Compound	Space group	Case	Theory	Remark	Surface energy γ [J/m^2]
CrB-type strontium monogermanide(001) surface	-	d_slab = 10.3 Å	LDA	doubtful: it includes the strain energy of another functional's geometry	0.8
Rh2Pd	I4/mmm	(100) surface, 6.7 Å film	PET-MAD-S 1.6 (machine-learned potential)	-	2.4
rhombohedral Mo3Ta2(0001) surface	R-3m, rhombohedral	d_slab = 18.5 Å	WC	doubtful: it includes the strain energy of another functional's geometry	3.7
tetragonal CaScSe2(100) surface	P4/nmm, tetragonal	d_slab = 4.0 Å	HSE06	doubtful: it includes the strain energy of another functional's geometry	0.7
monoclinic NbNiPZr(010) surface	P21/m, monoclinic	d_slab = 7.1 Å	r²SCAN	-	2.4
triclinic lithium cadmium borate (LiCdBO3)	P-1, triclinic	(110) surface plane, d_slab = 13.1 Å	HSE06	-	0.9
orthorhombic HKPd(100) surface	Cmcm, orthorhombic	d_slab = 10.9 Å	PBEsol	-	0.3
TiRh5Ga4	P4/mmm	(110) surface, 6.2 Å film	HSE06	doubtful: it includes the strain energy of another functional's geometry	1.7
RbMgAgTe2	I-4m2	(100) surface, 13.4 Å film	LDA	doubtful: it includes the strain energy of another functional's geometry	0.4
Mg4ZnSe5	R3m	(11-20) surface, 4.1 Å film	LDA	doubtful: it includes the strain energy of another functional's geometry	0.5
tetragonal CuGe2SrZn(100) surface	P4/nmm, tetragonal	d_slab = 8.6 Å	HSE06	doubtful: it includes the strain energy of another functional's geometry	0.8
orthorhombic CrHf2N3(001) surface	Immm, orthorhombic	d_slab = 4.6 Å	PET-OMat-S (machine-learned potential)	-	2.6
monoclinic ClH2LuO2(010) surface	P21/m, monoclinic	d_slab = 5.2 Å	r2SCAN+D3(BJ)+SOC	doubtful: it includes the strain energy of another functional's geometry	0.8
hexagonal IrLa3Ni2Zn3(10-10) surface	P-62m, hexagonal	d_slab = 18.5 Å	SevenNet-0 (machine-learned potential)	-	0.8
SrZn2	P63/mmc	(11-20) surface, 8.7 Å film	HSE06	doubtful: it includes the strain energy of another functional's geometry	0.7
MgCdZn2Se4	Cm	(010) surface, 8.2 Å film	PET-OMat-S (machine-learned potential)	-	0.3
monoclinic IrO4Sc(001) surface	P21/c, monoclinic	d_slab = 7.0 Å	HSE06	doubtful: it includes the strain energy of another functional's geometry	1.2
orthorhombic LaO2(010) surface	Immm, orthorhombic	d_slab = 13.2 Å	BLYP	doubtful: it includes the strain energy of another functional's geometry	0.5
tetragonal NPtScTi2(100) surface	I4/mcm, tetragonal	d_slab = 5.7 Å	HSE06	doubtful: it includes the strain energy of another functional's geometry	2.1
B2 caesium hydride(110) surface	-	d_slab = 7.9 Å	LDA	doubtful: it includes the strain energy of another functional's geometry	0.3
rhombohedral CdSeTe4Zn4(11-20) surface	R3m, rhombohedral	d_slab = 6.4 Å	r²SCAN	-	0.3
tetragonal HfIr2Sc(110) surface	P4/mmm, tetragonal	d_slab = 6.6 Å	HISS	doubtful: it includes the strain energy of another functional's geometry	2.3
monoclinic TaW5(110) surface	C2/m, monoclinic	d_slab = 12.0 Å	PET-OMat-S (machine-learned potential)	-	3.5
perovskite zinc metagermanate(100) surface	Pnma, orthorhombic	d_slab = 5.1 Å	MS-B86bl	doubtful: it includes the strain energy of another functional's geometry	0.7
Nb6WMo5	Immm	(001) surface, 6.8 Å film	BEEF-vdW	doubtful: it includes the strain energy of another functional's geometry	2.8
tetragonal Ir2LaZr2(100) surface	I4/mmm, tetragonal	d_slab = 4.5 Å	r²SCAN	-	1.5
monoclinic Bi2SeTe2(010) surface	P21/m, monoclinic	d_slab = 8.7 Å	PET-MAD-S 1.6 (machine-learned potential)	-	0.2
rhombohedral magnesium orthovanadate (Mg3V2O8)	R-3m, rhombohedral	(0001) surface plane, d_slab = 13.7 Å	LDA	doubtful: it includes the strain energy of another functional's geometry	1.7
tetragonal In2Sb4SnZn(100) surface	I-42m, tetragonal	d_slab = 9.6 Å	r²SCAN	-	0.7
rhombohedral Ni3Se2	R32	(0001) surface, 14.2 Å film	MACE-MPA-0 (machine-learned potential)	-	1.0
YMoN3	C2/c	(001) surface, 5.8 Å film	N12	doubtful: it includes the strain energy of another functional's geometry	1.2
orthorhombic PtTe5(100) surface	Cmmm, orthorhombic	d_slab = 8.2 Å	MS-B86bl	doubtful: it includes the strain energy of another functional's geometry	0.5